HSE06 hybrid DFT predicts that yttrium niobium oxide (Y6NbO12) (R-3) has an electronic DOS in a window of about ±0.4 eV centered on the Fermi energy of 0.454 states/eV per atom.
mBEEF gives intermetallic CoPt8 (I4/mmm) (at 5 GPa) an electronic DOS in a window of about ±0.2 eV centered on the Fermi energy of 1.022 states/eV per atom, a spin polarization near EF of -14.40 % and a maximum atom-resolved spin moment of 2.312 Bohr magnetons.
r2SCAN meta-GGA predicts that nickel palladium oxide (Ni2PdO4) (Cmmm) (remark: not the ground state) has a frequency of the highest optical mode at Γ in the computed cell of 604.4 cm⁻¹ and a maximum atom-resolved spin moment of 1.720 Bohr magnetons.
DFT-LDA gives cadmium lead tin selenide (CdPbSnSe3) (P3m1) (lattice fixed to that of MgPbSnSe3) an electronic DOS in a window of about ±0.2 eV centered on the Fermi energy of 0.025 states/eV per atom.